compound	case	method	remark	energy difference ΔE relative to the perovskite structure [meV per formula unit]
defect pyrochlore phase of NaTaO₃	stress-free	r2SCAN+rVV10	not checked against measurements; the defect-pyrochlore cell's phonons weren't tested	644.6